formula  functional  remark  log₁₀ of the second-order rate constant (cm³ molecule⁻¹ s⁻¹) in the infinite-pressure limit at 100 °C  log₁₀ of the second-order rate constant (cm³ molecule⁻¹ s⁻¹) in the infinite-pressure limit at 200 °C  log₁₀ of the second-order rate constant (cm³ molecule⁻¹ s⁻¹) in the infinite-pressure limit at 300 °C  log₁₀ of the second-order rate constant (cm³ molecule⁻¹ s⁻¹) in the infinite-pressure limit at 400 °C
homogeneous gas reaction CoH(PF$_{3}$)$_{4}$ + Cl → Co(PF$_{3}$)$_{4}$ + HCl (abstraction by Cl)  transition-state theory with Eckart tunneling on ωB97M-V//ωB97X-D3(BJ) (ωB97X-V for some structures)  not checked against measurements; in ωB97M-V at 300 °C it's limited by collisions, so only an upper bound; overstated, as the saddle lies below the reactants  -9.4  -9.4  -9.3  -9.3
the gas-phase protolysis SiBr4 + (CH3)2NNH2 → SiBr3NHN(CH3)2 + HBr  transition-state theory with Eckart tunneling on PW6B95-D3(BJ)//ωB97X-D3(BJ)  the same calculation in ωB97M-V missed its lab check on rates; part of the path wasn't followed, so the barrier may be higher  -22.8  -21.3  -20.2  -19.5
vapor-phase protonolysis (η⁵-C5H5)Ta(CO)4 + N$_{2}$H$_{4}$ → Ta(NH$_{2}$NH)(CO)$_{4}$ + CpH  transition-state theory with Eckart tunneling on PBE0-D3(BJ)//ωB97X-D3(BJ)  the same calculation in ωB97M-V missed its lab check on rates  -31.5  -28.1  -25.8  -24.1
gas-phase ligand-exchange reaction Ti(CH$_{3}$)Cl$_{3}$ + SiH(CH$_{3}$)$_{3}$ → TiH(CH$_{3}$)Cl$_{2}$ + SiCl(CH$_{3}$)$_{3}$  transition-state theory with Eckart tunneling on ωB97M-V//ωB97X-D3(BJ)  not checked against measurements  -29.4  -26.4  -24.5  -23.1
the gas-phase protolysis MoI4 + CH3CH(CH3)OH → Mo(CH3CH(CH3)O)I3 + HI  transition-state theory with Eckart tunneling on PBE0-D3(BJ)//ωB97X-D3(BJ)  the same calculation in ωB97M-V missed its lab check on rates  -17.4  -16.9  -16.5  -16.2
the gas-phase protolysis Hf(CH3O)3(OH) + H2O → Hf(CH3O)2(OH)2 + CH3OH  transition-state theory with Eckart tunneling on ωB97M-V//ωB97X-D3(BJ)  this method missed its lab check on rates; overstated, as the saddle lies below the reactants  -12.6  -12.8  -12.9  -12.9
gas-phase abstraction SiH(N(CH3)2)3 + CH3 → SiH(N(CH2)(CH3))(N(CH3)2)2 + CH4  transition-state theory with Eckart tunneling on PW6B95-D3(BJ)//ωB97X-D3(BJ)  -  -15.5  -15.1  -14.8  -14.5
gas-phase reaction SiI(CH$_{3}$)$_{3}$ + HI → SiI$_{2}$(CH$_{3}$)$_{2}$ + CH$_{4}$  transition-state theory with Eckart tunneling on ωB97M-V//ωB97X-D3(BJ)  this method missed its lab check on rates  -35.3  -30.7  -27.7  -25.6